First-principles data

We ran HSE06+D3(BJ) on As4S7 [P-1] and found that its computed bandgap energy is 0.79 eV.
When Ag1 Se1 Tl1 [P4/nmm] (same cell size and shape as KAgSe) is calculated with r2SCANh, the computed bandgap energy is 1.04 eV.